{"compound": "MgCu2V2O8", "space_group": "C2/m", "system": "Nb substituting for V, 1 in 4", "method": "BEEF-vdW", "remark": "not the ground state", "density of states within about 0.4 eV of the Fermi level [states/eV per atom]": 0.164, "spin polarisation near the Fermi level [%]": -60.93, "net spin moment of the cell [μB]": 3.912, "largest spin moment on one atom [μB]": 0.538}